Calculated properties

Formula & Symmetry & System & Method & Result \\
\hline
Ga2AlNAs2 & P3m1, no. 156 & C replacing N (CN) (next to 1 Al), 25% C doping & DFT-PBEsol & DOS within ~0.4 eV of E_F 0.176 states/eV per atom \\
La2IrPd & P4/mmm, no. 123 & (110) surface plane, slab thickness = 7.6 Å & BLYP & DOS within ~0.2 eV of E_F 0.565 states/eV per atom \\